ωB97M-V/SMD//B3LYP-D4 run on Si–H cleavage reaction of SiF3-H with OH⁻ in water, 3 additional explicit H₂O, etchant at 1 mol L⁻¹, associative reaction path (remark: this method missed its lab check; no saddle was found, so a constrained structure stands in for it) finished: relative Gibbs energy of TS1 (Si-O bond forming and H transfer, 25 °C, separated reactants taken as zero) = 32.2 kJ/mol
LC-ωPBE-D3(BJ)/SMD//B3LYP-D4 run on aqueous-phase reaction in which peroxyacetic acid oxidizes the Ge-Ge bond of the germanium model cluster Ge(GeH3)F2-GeH3, stepwise oxidative pathway, 1 M etchant, 3 added explicit waters (remark: this method missed its lab check; in ωB97M-V/SMD it lies below a neighboring minimum, so is no barrier from that side) finished: relative Gibbs energy of TS1 (Ge-O bond forming and H transfer, 25 °C, separated reactants taken as zero) = 37.2 kJ/mol
ωB97M-V/C-PCM//B3LYP-D4 run on Si-Ge bond breaking by NH2O⁻(aq) in SiGe modeled as a SiH2(GeH3)-GeH3 cluster, 3 additional explicit H₂O, etchant at 1 mol L⁻¹, associative reaction path (remark: this method missed its lab check; no saddle was found, so a constrained structure stands in for it) finished: ΔG of TS1 for Si-O bond formation at 25 °C with respect to the separate reactants = 33.1 kJ/mol
ωB97M-V/SMD//B3LYP-D4 run on aqueous oxidation of the Si-Si bond of SiH2-SiH2 in the ring SiH2(SiH2)3 (a cluster model of amorphous silicon) by peracetic acid, stepwise oxidative pathway, 1 M etchant, 3 added explicit waters (remark: this method missed its lab check; in ωB97M-V/SMD it lies below a neighboring minimum, so is no barrier from that side) finished: free energy of TS1 with respect to the isolated reactants at 25 °C (Si–O formation with 2 H transfers) = 76.5 kJ/mol